{"compound": "Ca₅N₆Si₂", "space_group": "C2/m, no. 12", "system": "holes", "method": "r2SCAN + spin-orbit coupling", "Seebeck coefficient at 300 K (doping 1e+18 per cm³) [μV/K]": 627, "Seebeck coefficient at 300 K (doping 1e+19 per cm³) [μV/K]": 429, "Seebeck coefficient at 300 K (doping 1e+20 per cm³) [μV/K]": 236, "Seebeck coefficient at 300 K (doping 1e+21 per cm³) [μV/K]": 80}
{"compound": "InGa2AlS6", "space_group": "C2/c", "system": "holes", "method": "r2SCAN + spin-orbit coupling", "Seebeck coefficient at 300 K (doping 1e+18 per cm³) [μV/K]": 674, "Seebeck coefficient at 300 K (doping 1e+19 per cm³) [μV/K]": 476, "Seebeck coefficient at 300 K (doping 1e+20 per cm³) [μV/K]": 281, "Seebeck coefficient at 300 K (doping 1e+21 per cm³) [μV/K]": 100}